DFT results

Si(001)/SiO<sub>2</sub> interface, model 2, Si dangling bond (backed by three Si, a model of the Pb1 centre) near the interface, 1.1 Å into the Si from interface 2, total charge 0, reaction: Si• + HF → Si-F + H
functional: RPBE
remark: one path at one site in one model; an end point may not be fully relaxed; not checked against measurements
ΔE(∞), reactants and products each at infinite separation: 0.82 eV

amorphous SiO2 with 4.1 F per nm², etch step (*O)2SiF2 + CF4(g) → (*O)SiF3 + *OCF3 (CF4 breaking the Si-O back bond; once the site has reacted with 1 HF), at the Si that starts bonded to F at 1.56, F at 1.57, O at 1.60 and O at 1.60 Å, whose 1.60 Å bond breaks, 1.45 nm² cell
functional: HSE06-D3(BJ)//r2SCAN+rVV10
remark: one edge is a state of the slab's back; one patch of a glass that a learned potential made; one site of one small amorphous model; the surface is metastable, as it has a lower form
calculated gap between the highest occupied and lowest unoccupied levels of the thin slab before reaction, including surface states: 7.67 eV
energy of the highest occupied state of the initial slab, referenced to vacuum: -9.83 eV
energy of the lowest unoccupied state of the initial slab, referenced to vacuum: -2.16 eV
calculated band gap of the thin slab at the transition state, including surface states: 3.36 eV
calculated E<sub>g</sub> of the thin slab with adsorbed products, surface states included: 7.72 eV

clean monoclinic HfO<sub>2</sub>(-111), reaction MoCl5 → MoCl4* + Cl* (dissociative adsorption), 1.31 nm² cell
functional: ωB97M-V//r2SCAN+rVV10
remark: r2SCAN+rVV10 missed its lab check on barriers; the product has a lower form
reverse activation energy: 0.57 eV

perovskite cell of 8 SrHfO<sub>3</sub> units with 1 of its hafnium atoms replaced by germanium, stress-free, space group R-3, pseudocubic axes a ≤ b ≤ c
functional: r2SCAN+rVV10
remark: not checked against measurements; functionals give different space groups
a-axis length: 4.043 angstrom
b-axis length: 4.043 angstrom
cell parameter along the c axis: 4.043 angstrom
volume per formula unit: 66.07 Å3
mean angle subtended at a shared anion by adjacent octahedral cations: 161.7 °
greatest deviation of any interaxial angle from 90°: 0.1 °

single Cu adatom on the Mo(211) surface
functional: r2SCAN+rVV10
remark: this method missed its lab check on barriers; the slab's magnetism may be an artefact
hopping barrier along the easiest diffusion direction: 0.349 eV
hopping diffusion barrier along the second easiest direction: 1.128 eV
exchange-mechanism migration barrier of the adatom at the surface: 1.732 eV

the product complex of the gas-phase ligand exchange VOCl3 + Al(N(CH3)2)3 → VO(N(CH3)2)Cl2 + Al(N(CH3)2)2Cl, singlet
functional: ωB97M-V//ωB97X-D3(BJ)
remark: not checked against measurements
ΔH(298 K) relative to separated reactants: -224.4 kJ mol⁻¹

adsorbed Al(CH<sub>3</sub>)<sub>3</sub> on Me-amd-precovered (3.1 nm⁻²) Ru(0001), 1.59 nm² cell, Me-amd: N,N'-dimethylacetamidinate
functional: rev-vdW-DF2
remark: a pose with a barely broken bond is lower; an adsorbed state may be short-lived; it may split as it lands
Bader charge on the adsorbate (net): -0.01 e
work function shift upon adsorption: 0.18 eV
highest harmonic vibrational frequency of the adsorbate: 3009 1/cm

Si(110) surface with each topmost Si atom bonded to one H atom, etch step (*Si)(*SiH)2SiF + H2O2(g) → (*Si)(*SiH)SiF(OH) + *SiH(OH) (H2O2 breaking the Si-Si chain bond), 1.25 nm² cell
functional: r2SCAN+rVV10
remark: not checked against measurements
binding energy of the reactant to the surface (negative if bound): -0.31 eV
reaction energy from separated reactants to product: -4.27 eV